Compound	Symmetry	System	Functional	Remark	Initial-state B 1s binding-energy shift from the perfect crystal (mean over 11 atoms 2.6 Å from the defect's centre) [eV]
BN	F-43m	C on B's site, charge +1	r2SCAN meta-GGA	such values missed their lab check, which had only other elements	0.80